Task: estimate the DFT-r2SCAN result for MgYLuGe2 (space group Cmmm).
Answer: electronic density of states near the Fermi level (within about 0.2 eV) 0.231 states/eV per atom

Task: estimate the WC result for yttrium nickel borocarbide (YNi2B2C) (space group I4/mmm).
Answer: electronic density of states near the Fermi level (within about 0.2 eV) 0.483 states/eV per atom

Task: estimate the r2SCAN+SOC result for ThRh2 (space group P63/mmc).
Answer: electronic density of states near the Fermi level (within about 0.2 eV) 0.249 states/eV per atom

Task: estimate the DFT-r2SCAN result for SnReS4 (space group P-6m2).
Answer: electronic density of states near the Fermi level (within about 0.2 eV) 0.345 states/eV per atom

Task: estimate the r2SCAN+rVV10 result for RuSi2 (space group Fm-3m) (keeping the NiSi2 lattice).
Answer: electronic density of states near the Fermi level (within about 0.2 eV) 0.577 states/eV per atom and average Fermi velocity 6.684 10⁵ m/s

Q: What does DFT-r2SCAN give for TiMoH (space group Cm) (-2.4% biaxial strain parallel to (100))?
A: The electronic density of states near the Fermi level (within about 0.2 eV) is 0.687 states/eV per atom and the average Fermi velocity is 3.689 10⁵ m/s.

Q: What does DFT-PBEsol give for HfZr2Ni3Al3 (space group Amm2) (+2.25% biaxial strain parallel to (001))?
A: The electronic density of states near the Fermi level (within about 0.2 eV) is 0.511 states/eV per atom, the ΔE vs. the undeformed cell is 11.54 meV atom⁻¹ and the direction-averaged in-plane stress σip (positive for tension) is 5.028 GPa.

Q: What does SCAN give for TaS4 (space group P4/mcc)?
A: The electronic density of states near the Fermi level (within about 0.2 eV) is 0.201 states/eV per atom.

Q: What does DFT (LDA) give for rock-salt HfN (space group Fm-3m)?
A: The electronic density of states near the Fermi level (within about 0.2 eV) is 0.302 states/eV per atom.

Q: What does rev-vdW-DF2 give for Sr2ZrNbO6 (space group P4/mmm)?
A: The electronic density of states near the Fermi level (within about 0.2 eV) is 0.224 states/eV per atom.

Task: estimate the DFT-PBEsol result for NiO (space group Fm-3m) (at 20 GPa) (remark: doubtful).
Answer: electronic density of states near the Fermi level (within about 0.2 eV) 0.853 states/eV per atom and average Fermi velocity 4.377 10⁵ m/s

Q: What does PBE+D3(BJ) give for InTe (space group Fm-3m)?
A: The electronic density of states near the Fermi level (within about 0.2 eV) is 0.462 states/eV per atom.